Calculated properties

compound & space group & case & theory & remark & result \\
\hline
HfO2 & - & recoiling O atom, monoclinic baddeleyite structure, axes a < b < c, β = 99°, bonded to 3 Hf, 192-atom cell at 0 K, kicked about 3° off the line of one of its bonds, away from that neighbour, 33° from pointing at a bonded neighbour, 112° from the c axis, on a line that passes 1.0 Å from the O atom 2.3 Å ahead, one trajectory after a recoil of 29.7 eV & RPBE on r2SCAN geometries & not checked against measurements & maximum potential energy along the trajectory relative to the perfect crystal 20.69 eV \\
SiC (silicon carbide) & P6₃mc & C primary knock-on atom (PKA), one simulation of a 22.6 eV primary knock-on atom with 4 bonds to Si on one of the crystallographically distinct 4H sites, supercell of 192 atoms at 0 K, launched in the [-0.03 -0.97 1 0.8] direction, 57° from head-on to a bonded atom, along a line missing the silicon atom 4.1 Å ahead by 1.6 Å & RPBE on r2SCAN geometries & not checked against measurements & maximum potential energy along the trajectory relative to the perfect crystal 18.67 eV \\
Si (silicon) & Fd3̄m & Si primary knock-on atom (PKA), single 10.9 eV recoil event, 4 Si nearest neighbours, 144-atom supercell at 0 K, initial velocity ~3° from [1̄1̄1̄] and 69° from the vector to one of those neighbours, aimed to miss the Si atom 4.0 Å ahead by 2.0 Å & RPBE on r2SCAN geometries & not checked against measurements & maximum potential energy along the trajectory relative to the perfect crystal 8.64 eV \\
MgO & Fm-3m & recoiling O atom, bonded to 6 Mg, 184-atom cell at 0 K, kicked along [-0.73 -0.14 -1], 37° from pointing at a bonded neighbour, on a line that passes 0.6 Å from the O atom 2.9 Å ahead, one trajectory after a recoil of 27.1 eV & PBEsol on r2SCAN geometries & not checked against measurements & maximum potential energy along the trajectory relative to the perfect crystal 19.84 eV \\
AlN (aluminum nitride) & P6₃mc & N primary knock-on atom (PKA), wurtzite (B4), 4-fold coordinated by Al, 192-atom box at 0 K, initial momentum tilted about 3° from [0001̄] and 3° from the bond vector toward a neighbor, with the Al atom 1.9 Å ahead lying 0.1 Å off the recoil axis, one simulation with 117 eV transferred to the struck atom & r2SCAN molecular dynamics & - & E_pot(t = 25.8 fs) − E_pot(perfect crystal) 39.48 eV; E_pot(t = 38.68 fs) − E_pot(perfect crystal) 67.97 eV; E_pot(t = 58.77 fs) − E_pot(perfect crystal) 79.09 eV; E_pot(t = 88.09 fs) − E_pot(perfect crystal) 68.45 eV; E_pot(t = 130.71 fs) − E_pot(perfect crystal) 52.06 eV; E_pot(t = 196.79 fs) − E_pot(perfect crystal) 46.23 eV \\
SiGe & F-43m & recoiling Ge atom, bonded to 4 Si, 144-atom cell at 0 K, kicked about 3° off [100], 52° from pointing at a bonded neighbour, on a line that passes 1.8 Å from the Si atom 4.2 Å ahead, one trajectory after a recoil of 17.2 eV & RPBE on r2SCAN geometries & not checked against measurements & maximum potential energy along the trajectory relative to the perfect crystal 13.38 eV \\
Al₂O₃ (aluminum oxide) & - & Al primary knock-on atom (PKA), corundum phase, site bonded to 6 oxygen atoms, 190-atom box at 0 K, one simulation with 81 eV transferred to the atom, knock-on in the [1 -0.12 -0.88 -0.05] direction, 38° from head-on with a bonded neighbor, initial line of flight missing the aluminum atom 2.7 Å ahead by 0.8 Å & RPBE on r2SCAN geometries & not checked against measurements & maximum potential energy along the trajectory relative to the perfect crystal 54.88 eV \\
SiO₂ (silicon dioxide) & - & O primary knock-on atom (PKA), low-quartz structure, supercell of 180 atoms at 0 K, struck atom bound to 2 Si and launched with 15.7 eV along [0.1 0.09 -0.19 1], 54° from the vector to a bonded atom, Si at forward distance 1.0 Å and lateral offset 1.3 Å, one simulation & r2SCAN molecular dynamics & - & E_pot(t = 27.39 fs) − E_pot(perfect crystal) 11.92 eV; E_pot(t = 41.02 fs) − E_pot(perfect crystal) 13.04 eV; E_pot(t = 62.54 fs) − E_pot(perfect crystal) 11.14 eV; E_pot(t = 92.5 fs) − E_pot(perfect crystal) 11.84 eV; E_pot(t = 141.25 fs) − E_pot(perfect crystal) 11.02 eV; E_pot(t = 208.75 fs) − E_pot(perfect crystal) 10.76 eV \\
Si₃N₄ (silicon nitride) & - & Si primary knock-on atom (PKA), β-Si₃N₄ lattice, 182 atoms, T = 0 K, one run, 35.7 eV primary knock-on atom with 4 bonds to N, launched along [0.23 0.03 -0.26 1] at 60° to the vector to a bonded neighbour, aimed to miss the N atom 3.4 Å ahead by 1.2 Å & r2SCAN molecular dynamics & - & E_pot(t = 3.59 fs) − E_pot(perfect crystal) 3.45 eV; E_pot(t = 5.05 fs) − E_pot(perfect crystal) 5.25 eV; E_pot(t = 7.32 fs) − E_pot(perfect crystal) 7.31 eV; E_pot(t = 11.34 fs) − E_pot(perfect crystal) 10.43 eV; E_pot(t = 16.62 fs) − E_pot(perfect crystal) 14.72 eV; E_pot(t = 25.37 fs) − E_pot(perfect crystal) 21.28 eV \\
Ge (germanium) & Fd3̄m & Ge primary knock-on atom (PKA), single 17.2 eV recoil along [-1 -0.52 -0.09] in a 144-atom cell at 0 K, 4-fold Ge coordination, launched 43° from the vector to a bonded neighbour, initial line of flight passing 1.2 Å from the Ge atom 3.8 Å ahead & PBEsol on r2SCAN geometries & not checked against measurements & maximum potential energy along the trajectory relative to the perfect crystal 12.32 eV \\
MoS₂ (molybdenum disulphide) & - & S primary knock-on atom (PKA), 2H structure, 3-fold Mo coordination, 150 atoms per simulation cell, 0 K, r2SCAN+rVV10 lattice, initial velocity ≈3° from [0001̄] and 128° from one of the atom's outgoing bond vectors, along a line missing the Mo 4.7 Å ahead by 0.2 Å, single 8.29 eV recoil event & PBEsol on r2SCAN geometries & not checked against measurements & maximum potential energy along the trajectory relative to the perfect crystal 7.08 eV \\
Si₂N₂O (disilicon dinitride oxide) & - & N primary knock-on atom (PKA), sinoite-type, a > b > c, coordinated by 3 Si, 200-atom cell, T = 0 K, initial velocity along [0.34 0.45 -1], 51° from a bond vector toward a neighbor, aimed to miss the Si atom 1.1 Å ahead by 1.3 Å, one run at a recoil energy of 17.2 eV & r2SCAN molecular dynamics & - & E_pot(t = 26.46 fs) − E_pot(perfect crystal) 13.09 eV; E_pot(t = 40.92 fs) − E_pot(perfect crystal) 15.00 eV; E_pot(t = 58.09 fs) − E_pot(perfect crystal) 14.37 eV; E_pot(t = 89.67 fs) − E_pot(perfect crystal) 13.61 eV; E_pot(t = 130.79 fs) − E_pot(perfect crystal) 13.35 eV; E_pot(t = 196.26 fs) − E_pot(perfect crystal) 12.84 eV \\
GaAs (gallium(III) arsenide) & F4̄3m & As primary knock-on atom (PKA), single 11.9 eV recoil event, 4 Ga nearest neighbours, 144-atom supercell at 0 K, initial velocity ~3° from [111] and 68° from the vector to one of those neighbours, aimed to miss the Ga atom 4.2 Å ahead by 2.1 Å & PBEsol on r2SCAN geometries & not checked against measurements & maximum potential energy along the trajectory relative to the perfect crystal 9.04 eV \\